Computed values

NbOI2-structured monolayer NbOCl2, at -2% strain along the halogen-bridged axis with the other axis held, relaxed from a polar start by GGA-PBEsol (remark: not checked against measurements) → energy of the valence band top measured from the vacuum level above -5.865 eV, E_CBM − E_vac (top side) -5.140 eV
interstitial C at the asymmetric 61.9° grain boundary (1 -5 5)/(-7 -1 1) (Σ17) in fluorite CoSi2, site ranked 2 of 107 from the most stable by a learned potential, 0.99 solute atoms per nm² by RPBE (remark: not checked against measurements; may depend on the cell's size) → energy change on segregation from the most stable site in bulk CoSi2 (negative for binding) -0.99 eV
Be17Hf2 (R-3m, rhombohedral), r2SCAN-optimized geometry by r²SCAN → areal ballistic conductance for transport normal to the (0001) plane 0.401 ×10¹⁵ S/m², areal ballistic conductance for transport normal to the (10-10) plane 0.415 ×10¹⁵ S/m², areal ballistic conductance for transport normal to the (11-20) plane 0.406 ×10¹⁵ S/m², areal ballistic conductance for transport normal to the (10-11) plane 0.414 ×10¹⁵ S/m²
diamond cubic Si (Fd-3m), interstitial Au, charge +1, no free-carrier scattering, 1e20 defects/cm³, 300 K, relaxation-time approximation by PBEsol (partly with r²SCAN force constants) + T-matrix and Boltzmann transport (remark: the same calculation in r2SCAN missed its lab check on dopants that give free carriers; from a small supercell, whose images affect the defect strongly; rough, as an atom is too loosely held to be harmonic) → frequency up to which the spectral thermal conductivity integrates to 50% of κ_lat 2.6 THz, phonon mean free path at 50% cumulative thermal conductivity 95 nm
L10 TiAl(111) with one adsorbed N atom per cell, simulation cell covering 111 Å² of surface by r²SCAN → mean Al-N bond length at the interface with the substrate, added-atom bonds only 1.93 angstrom, mean Ti-N bond length at the interface with the substrate, added-atom bonds only 1.85 angstrom
first transition state in the aqueous cleavage of the Si-Si bond of Si(SiH3)2(OH)-SiH3 (a cluster model of silicon) by water, 4 further explicit waters, in pure water, associative path; at this point: Si-O forms and 2 H transfers by ωB97M-V/SMD//B3LYP-D4 → Si-Si Wiberg bond order (bond to the leaving group) 0.93, partial charge on the central Si from IAO population analysis 0.72 e, IAO charge q(Si) of the leaving atom 0.31 e, Si-O Wiberg bond order (forming bond) 0.39
thermal ALD cycle Ti(CH3)Cl3 → purge → Al(CH3)3 → purge for Al3Ti on the Al-terminated (110) surface of Al3Ti, doses: 10 Pa for 2 s then 100 Pa for 10 s, with 5 s purges by a mean-field microkinetic model on optB88-vdW//rev-vdW-DF2 (worse than guessing on published processes) (remark: this model missed its lab check; the model has no sink for the precursor's carbon, so any that stays limits growth; saturation is unsure, as dense layers rebuild the surface; the cycles deposit an excess of the co-reactant's metal, with solid C favoured; the co-reactant alone keeps depositing its own metal) → net growth per cycle of aluminum at a deposition temperature of 400 °C 2.9 atoms/nm², net growth per cycle of titanium at a deposition temperature of 400 °C 0.00 atoms/nm²
As4MgRh6 (P-6m2, hexagonal), r2SCAN-optimized geometry by LAK → ⟨v_F⟩ 3.51 ×10⁵ m/s
oxygen vacancy in Mo(110)/amorphous Al2O3/Mo(110) capacitor stack, 1.1 Å from the terminating plane of the electrode at interface 1, local bonding 1 Al + 3 Mo, density per area 8.9×10¹³ cm⁻² by LAK (remark: one site in one model) → Bader electrons gained by the electrode from the defect 1.19
aqueous half-reaction [Ce(OH)3(H2O)4]⁺ + e⁻ ⇌ [Ce(OH)3(H2O)3] + H2O by ωB97M-V/C-PCM//B3LYP-D4 with no outer waters and a literature proton hydration energy (remark: the same calculation in ωB97M-V/SMD missed its lab check) → standard reduction potential on the SHE scale 0.65 V
Ru2Si (Pnma, orthorhombic), point defect Si_i, Si-Ru dumbbell on the Ru site, approximately along ⟨001⟩ by r²SCAN + dilute-defect thermodynamics with r²SCAN vibrations (remark: not checked against measurements) → log10 of the equilibrium defect site fraction (per lattice site) at 400 °C, on-stoichiometry -20.4, log10 of the equilibrium defect concentration per lattice site at 400 °C with 0.2 at.% excess Ru -23.6, log10 of the equilibrium defect concentration per lattice site at 400 °C with 0.2 at.% excess Si -17.2
CH3OH on the (10-11) surface of ruthenium by rev-vdW-DF2 → d(O_ads–Ru_surf), shortest 2.23 angstrom, length of the longest C-H bond within the adsorbed species 1.10 angstrom, d(C–O) in the adsorbate 1.45 angstrom, d(O–H) in the adsorbate 0.98 angstrom
non-crystalline SiO2 with 4.1 surface OH groups per square nanometer, GaCl3 adsorbed, 1.45 nm² supercell, gas pressure 10 Pa by transition-state theory on optB88-vdW//r²SCAN+rVV10 (remark: not checked against measurements; one patch of a glass that a learned potential made; the slab has a lower form) → log10 θ_eq of the intact molecule at 250 °C, neglecting reactions -1.5
oxygen vacancy near the a-HfO2/a-In3GaZn2O8 interface, site in the amorphous In3GaZn2O8 film, 2.8 Å off interface 2, bonds to 3 indium and 1 zinc by HSE (remark: one site in one model; a metastable level; the glass itself may hold the carrier; this method missed its lab check; includes rebonding) → vertical CTL (+1 → 0) referenced to the VBM of a-In3GaZn2O8 2.95 eV, relaxation energy after the vertical transition from charge +1 to 0 0.84 eV, vertical CTL (0 → +1) referenced to the VBM of a-In3GaZn2O8 1.04 eV, relaxation energy after the vertical transition from charge 0 to +1 1.07 eV, configuration-coordinate difference ΔQ between the +1 and 0 charge states 10.6 amu^½ Å
underdense amorphous InGaZnO4 of density 4.75 g/cm³, H atom (no metal; nearest O at 2.91 and 3.33 Å; H at 0.747 Å) at an O vacancy holding two H (charge +1; as H2; the missing O was bonded to 1 Ga and 2 Zn; nearest metals Ga at 1.8 Å, Zn at 2.6 Å, Zn at 2.8 Å, In at 3.1 Å and Ga at 3.7 Å) by HSE06 on r²SCAN geometries (remark: a learned potential made the glass; the structure isn't a minimum in HSE06; this form is never the stable one in HSE06) → s-orbital spin population in the atom's PAW sphere 0.001 electrons
6.25 cat.% Y-doped tetragonal ZrO2 (P42/nmc) with 1.56% compensating plus 3.12% uncompensated vacancies on the O sites, no applied stress, one SQS realization with cell contents Zr30Y2O61 by r²SCAN+rVV10 → mean Bader charge on Y atoms 2.26 e, mean Bader charge on Zr atoms 2.62 e, mean Bader charge on O atoms -1.36 e